First-principles data

Mo native oxide, modeled as a-MoO3 with 4.1 OH/nm², tetrakis(dimethylamido)hafnium adsorbed on a full inhibitor layer of bis(dimethylamino)dimethylsilane (bound by SiMe2(NMe2)2 + H* → SiC4H12N* + C2H7N; 2.0 per nm²), less one molecule per cell,, A = 1.46 nm² per cell by transition-state theory on rev-vdW-DF2//r2SCAN+rVV10 (remark: not checked against measurements; its electronic state is in doubt; one patch of a glass that a learned potential made; with estimated vibrations) -> k_B T² d ln k_des/dT for molecular desorption at 250 °C 1.48 eV, log10 of the molecular desorption rate constant in s⁻¹ at 150 °C 2.8, log10 of the molecular desorption rate constant in s⁻¹ at 250 °C 6.2, log10 of the molecular desorption rate constant in s⁻¹ at 350 °C 8.4
amorphous HfO2 with 6.7 OH per nm², reaction O-H* + Hf(MeCp)2Me2 → O-Hf(MeCp)Me2* + MeCpH (Hf(MeCp)2Me2 = dimethylbis(methylcyclopentadienyl)hafnium) at a full inhibitor layer of acetylacetone (enol) (bound by Hacac + OH* → C5H7O2* + H2O; 3.3 per nm²), 1.19 nm² cell, gas at 10 Pa by transition-state theory on ωB97M-V//r2SCAN+rVV10 (remark: not checked against measurements; from a constrained structure, not a true saddle; one patch of a glass that a learned potential made; with estimated vibrations) -> log10 k_fwd (k_fwd in s⁻¹, adsorbed reactant) at 250 °C -34.8
clean (100) surface of TiN, reaction [C12H28NSi]* + Ru(EtCp)2 → EtCp* + [C12H28NSi]Ru(EtCp)* (Ru(EtCp)2 = bis(ethylcyclopentadienyl)ruthenium) at a full inhibitor layer of (dimethylamino)dimethyl(octyl)silane (bound by SiMe2(nOct)(NMe2) → SiC12H28N* + ½ H2; 1.1 per nm²), less one molecule per cell,, 10 Pa gas pressure, 1.78 nm² cell by transition-state theory on rev-vdW-DF2//r2SCAN+rVV10 (remark: not checked against measurements; from a constrained structure, not a true saddle; its electronic state is in doubt; with estimated vibrations) -> log10 k_fwd (k_fwd in s⁻¹, adsorbed reactant) at 250 °C -35.5
bare tungsten(110), reaction MoO2Br2 → MoO2Br* + Br* at a full inhibitor layer of (dimethylamino)trimethylsilane (bound by SiMe3(NMe2) → SiC5H14N* + ½ H2; 2.0 per nm²), 10 Pa gas pressure, 1.48 nm² cell by transition-state theory on r2SCAN+rVV10 (remark: not checked against measurements; a higher saddle may lie on the way; with estimated vibrations) -> Arrhenius E_a of the reaction from the adsorbed state at 400 °C 0.43 eV, log10 of the attempt frequency for reaction from the adsorbed state in s⁻¹ at 400 °C 13.2, log10 k_fwd (k_fwd in s⁻¹, adsorbed reactant) at 400 °C 10.0, log10 of the back-reaction rate constant in s⁻¹ at 400 °C 11.9, log10 of the site-normalized forward reaction rate in s⁻¹ at 400 °C, treating the reaction as irreversible 4.1
bare iridium(111), bis(ethylcyclopentadienyl)ruthenium adsorbed, A = 1.02 nm² per cell by transition-state theory on optB88-vdW//r2SCAN+rVV10 (remark: not checked against measurements; crowded by its periodic images; the adsorbed molecule has a nearly broken bond) -> k_B T² d ln k_des/dT for molecular desorption at 250 °C 2.49 eV, log10 of the molecular desorption rate constant in s⁻¹ at 150 °C -10.2, log10 of the molecular desorption rate constant in s⁻¹ at 250 °C -4.5, log10 of the molecular desorption rate constant in s⁻¹ at 350 °C -0.7, log10 of the molecular desorption rate constant in s⁻¹ at 450 °C 2.0
bare cobalt(0001), MoCl5 adsorbed on a full inhibitor layer of trimethoxy(propyl)silane (bound by Si(nPr)(OMe)3 → SiC6H15O3* + ½ H2; 1.4 per nm²), less one molecule per cell,, 10 Pa gas pressure, 1.47 nm² cell by transition-state theory on rev-vdW-DF2//r2SCAN+rVV10 (remark: not checked against measurements; its electronic state is in doubt; with estimated vibrations) -> base-10 logarithm of the equilibrium fractional coverage of the intact adsorbate at 400 °C, without reactions 0.0
amorphous WO3 with 4.1 OH per nm² (a model of tungsten's native oxide), carrying the product of O-H* + Ru(tmm)(CO)3 → O-Ru(CO)3(tmm·H)*, reaction Ru(CO)3(tmm·H)* + H2 → RuH(CO)3(tmm·H)* + H* (with that H on an atom that held the fragment), 1.46 nm² cell by ωB97M-V//r2SCAN+rVV10 (remark: not checked against measurements; one patch of a glass that a learned potential made) -> activation energy from the adsorbed state 1.22 eV, apparent barrier (transition state vs. separated reactants) 1.13 eV
θ-TaN(0001) with a complete NH layer occupying the sites of the next N layer, reaction Mo(CO)6 → Mo(CO)5* + CO, 10 Pa gas pressure, 0.89 nm² cell by transition-state theory on optB88-vdW//r2SCAN+rVV10 (remark: r2SCAN+rVV10 missed its lab check on sticking probabilities; a product has no bond to the surface, and might desorb; a structure isn't fully relaxed; its electronic state is in doubt) -> log10 of the net turnover frequency in s⁻¹ at 150 °C, neglecting competing reactions -8.6, log10 of the net turnover frequency in s⁻¹ at 250 °C, neglecting competing reactions -6.7, log10 of the net turnover frequency in s⁻¹ at 350 °C, neglecting competing reactions -5.4, log10 of the net turnover frequency in s⁻¹ at 450 °C, neglecting competing reactions -4.5
bare ruthenium(0001), (cyclopentadienyl)tris(dimethylamido)hafnium adsorbed on a full inhibitor layer of 1-octanethiol (bound by OctSH → C8H17S* + ½ H2; 5.7 per nm²), less one molecule per cell,, A = 1.57 nm² per cell by optB88-vdW//r2SCAN+rVV10 (remark: not checked against measurements; the reference layer relaxed to a lower form) -> energy change on adsorption of the intact molecule (negative if bound) -0.81 eV
amorphous SiO2 with 4.1 OH per nm², reaction O-H* + Ru(EtCp)2 → O-Ru(EtCp)* + EtCpH (Ru(EtCp)2 = bis(ethylcyclopentadienyl)ruthenium) at a full inhibitor layer of (tert-butyl)(dimethylamino)dimethylsilane (bound by SiMe2(tBu)(NMe2) + H* → SiC6H15* + C2H7N; 2.1 per nm²), less one molecule per cell,, 1.45 nm² cell by r2SCAN+rVV10 (remark: an unconfirmed saddle; one patch of a glass that a learned potential made; the slab has a lower form) -> Bader net atomic charge of the reacting O at the saddle point -1.57 e, Bader net atomic charge of the reacting H at the saddle point 0.10 e, Bader net atomic charge of the reacting Ru at the saddle point 0.78 e, Bader net atomic charge of the reacting C at the saddle point -0.05 e
amorphous Si3N4 film surface with NH2 and NH site densities of 4.3 and 4.3 nm⁻², respectively, bis(cyclopentadienyl)dihydridomolybdenum adsorbed on a full inhibitor layer of acetic acid (bound by AcOH + NH2* → C2H3O2* + NH3; 4.3 per nm²), A = 1.16 nm² per cell by rev-vdW-DF2//r2SCAN+rVV10 (remark: not checked against measurements; one patch of a glass that a learned potential made; the slab has a lower form) -> energy change on adsorption of the intact molecule (negative if bound) -0.75 eV
hydroxylated monoclinic ZrO2(-111) facet bearing 4.5 bridging OH groups per square nanometer, reaction O-H* + MoCl5 → O-MoCl4* + HCl at a full inhibitor layer of trimethoxy(propyl)silane (bound by Si(nPr)(OMe)3 + H* → SiC5H13O2* + CH4O; 2.3 per nm²), less one molecule per cell,, 10 Pa gas pressure, 1.33 nm² cell by transition-state theory on r2SCAN+rVV10 (remark: not checked against measurements; other bonds change too; with estimated vibrations) -> log10 of the back-reaction rate constant in s⁻¹ at 400 °C 11.1, log10 of the reactive sticking coefficient at 400 °C 0.0